DFT results

With r2SCAN+rVV10, we obtain for H1 Li1 Se1 (P4_1) an energy of formation of -0.73 eV/atom.
Calculations on matlockite-type BaIF (P4/nmm) with r2SCAN yield an energy of formation of -3.20 eV/atom.
With HSE06, we obtain for Cu1 Li1 P2 Sr2 (Pmmn) a calculated least direct gap of 1.35 eV.
Calculations on Bi5 Cs1 Te8 (C2/m) (temperature: 300) with Boltzmann equation in r2SCAN+rVV10 yield a mean lattice thermal conductivity at 300 K by the Boltzmann equation in r2SCAN of 0.49 W/(m K).
With PBEsol, we obtain for Cu1 Sc1 Sn1 (P6_3mc) a phonon-limited resistivity at 300 K of 19.0 μΩ cm.
With DD-r2SCANH with spin-orbit coupling, we obtain for Ag1 Nb1 O3 (R3c) an excess of the least direct gap over the band gap by DD-r2SCANH of 0.11 eV.
Calculations on Li1 Rb1 Se1 (P4/nmm) with r2SCAN yield an energy of formation of -1.38 eV/atom.
Calculations on Be2 Ca1 N2 (I4/mcm) with DD-RSH-CAM yield a calculated band gap of 4.47 eV.
With PBEsol, we obtain for CuPSe3 (R-3) an energy of formation of -0.08 eV/atom.
Calculations on Fe1 Li1 Mn2 O6 (R3) with HSE06 yield a net moment of 0.10 μB/atom.
Calculations on BaPt2 (Fd-3m) with isotropic Eliashberg theory in PBEsol yield a superconducting temperature by isotropic Eliashberg theory of 0.0 K.
With r2SCAN+rVV10, we obtain for Ag1 Bi2 K4 Sn1 (Pma2) a spin polarisation of the current, negative for the minority spin of 0.0 %, a root-mean-square Fermi velocity of 6.98 10⁵ m/s, a lowest plasma frequency of any direction of 0.21 eV, a resistivity times mean free path of 105.7 10⁻¹⁶ Ω m², a resistivity times mean free path, along the best axis of 46.0 10⁻¹⁶ Ω m² and a highest plasma frequency of 3.35 eV.
Calculations on Hg1 Te3 Tl4 (I4/mcm) with r2SCAN+rVV10 yield a density of 9.49 g/cm³, an energy above competing phases of 36 meV/atom, a cohesive energy of 2.46 eV/atom and a states at Fermi level of 0.25 per eV per atom.
Calculations on Cd1 O2 Zn1 (I-42d) with DD-r2SCANH with spin-orbit coupling yield a calculated band gap of 1.61 eV.
With r2SCAN+D4, we obtain for As1 H1 O2 (Pc) a volume of 12.9 Å³/atom.
With r2SCAN, we obtain for ScSn2SbO8 (P2) a volume of 11.7 Å³/atom.